r2SCAN+U run on GdFeTeO6 (space group P-31c) finished: electric field gradient Vzz at Te = 1.72 ×10²¹ V/m², ηQ(Te) = 0.02, electric field gradient Vzz at O = 9.65 ×10²¹ V/m², ηQ(O) = 0.56, magnitude of e²qQ/h at the O site = 5.98 MHz, frequency of the uppermost O NQR line = 1.70 MHz
r2SCAN+U run on Li2PbVCl6 (space group R3) finished: atomic volume = 23 Å3/atom
r²SCAN run on Ti5Fe4Ag (space group P4/mmm) finished: g(EF) = 0.52 per eV per atom
r²SCAN run on Zr4PtAu (space group P4/mcc) finished: perceptual lightness L* = 81, CIE a* = 0.00, b* value = 5, chroma (C*ab) = 5
r2SCAN shifted to the HSE06 gap run on K3EuGe3O8(OH)2 (space group Pnma) finished: n∞ = 1.57, electronic dielectric constant = 2.48, optical constant n at 589 nm = 1.59, optical anisotropy Δn in the long-wavelength limit = 0.045, birefringence (λ = 589 nm) = 0.049, Abbe coefficient = 62
r²SCAN run on YW2Fe10 (space group Immm) finished: electric field gradient Vzz at Y = -1.02 ×10²¹ V/m², ηQ(Y) = 0.87, electric field gradient Vzz at W = -8.36 ×10²¹ V/m², ηQ(W) = 0.31
r²SCAN run on NbRh2Au (space group Pmmn) finished: unscreened Drude plasma energy = 3.73 eV, lowest bare plasma energy over all polarisations = 3.06 eV, lowest plasmon excitation energy = 12.73 eV, solar energy absorption of an opaque layer = 39 %, T_vis of a 10 nm film = 14 %, width of the hyperbolic region = 0.00 eV
r²SCAN run on V2W5Cr (space group Pbam) finished: electron occupation of the 3d subshell per vanadium atom = 3.9, barycentre of the filled part of the V 3d band referenced to the Fermi energy = -1.75 eV, electron occupation of the 5d subshell per tungsten atom = 5.0, barycentre of the filled part of the W 5d band referenced to the Fermi energy = -2.72 eV, electron occupation of the 3d subshell per chromium atom = 5.2, barycentre of the filled part of the Cr 3d band referenced to the Fermi energy = -1.81 eV
r²SCAN run on BiAlO3 (space group I4/mcm) finished: splitting of the top two valence bands = 0.25 eV
r²SCAN run on Zr5In4Al (space group P4/mmm) finished: real part of the dielectric function at 633 nm = 2.5, imaginary permittivity ε″ at 633 nm = 17
r2SCAN+rVV10 run on CaGa2Sb2 (space group R-3m) finished: reflectivity (450 nm) = 50 %, reflectivity (550 nm) = 46 %, reflectivity (633 nm) = 44 %, reflectivity (650 nm) = 44 %
r2SCAN+rVV10 run on La6As3PS2 (space group C2/m) finished: absorptive part of the interband relative permittivity at 3 eV = 6.2, absorptive part of the interband relative permittivity at 5 eV = 7.6
r²SCAN run on MnRh2Zn (space group Fm-3m) finished: bulk modulus K = 187 GPa
r2SCAN+rVV10 run on SnGeSb2 (space group R-3m) finished: absorptive part of the interband relative permittivity at 0.5 eV = 60, absorptive part of the interband relative permittivity at 0.75 eV = 65, absorptive part of the interband relative permittivity at 1 eV = 97, absorptive part of the interband relative permittivity at 1.25 eV = 38, absorptive part of the interband relative permittivity at 1.5 eV = 33, absorptive part of the interband relative permittivity at 2 eV = 17
r²SCAN run on V6CrAl (space group Amm2) finished: ρλ product along the least favorable axis = 18.0 ×10⁻¹⁶ Ω m²
r2SCAN+rVV10 run on Rb2YScTe4 (space group P2/m) finished: atomic volume = 35 Å3/atom